third transition state in the aqueous cleavage of the Sn-N bond of Sn(OH)3-NHSn(OH)3 (a cluster model of the oxidised surface of a nitride of Sn) by HF2⁻, 3 further explicit waters, etchant at 1 mol/L, a path on which the metal first binds the new group; at this point: Sn-N breaks by B3LYP-D4/C-PCM -> Sn(central)–N(leaving) bond length 3.139 angstrom, magnitude of the imaginary frequency ν‡ 124 cm⁻¹
second transition state in the aqueous cleavage of the Sn-N bond of Sn(OH)3-NHSn(OH)3 (a cluster model of the oxidised surface of a nitride of Sn) by F⁻, 3 further explicit waters, etchant at 1 mol/L, a path on which the metal first binds the new group; at this point: Sn-N breaks by B3LYP-D4/C-PCM -> Sn(central)–N(leaving) bond length 3.170 angstrom, magnitude of the imaginary frequency ν‡ 121 cm⁻¹